First-principles data

Compound, Space group, System, Functional, Remark, Result
Ti2VSSe5, P3m1, +3% shear strain between [11-20] and [1-100], LDA, -, electronic density of states near the Fermi level (within about 0.2 eV) 0.411 states/eV per atom; spin polarisation near the Fermi level 25.96 %; highest spin magnetic moment among all atomic sites 1.052 μB
Co2BO3F, R-3c, -, HSE06, not the ground state, atomic volume 16 Å^3/atom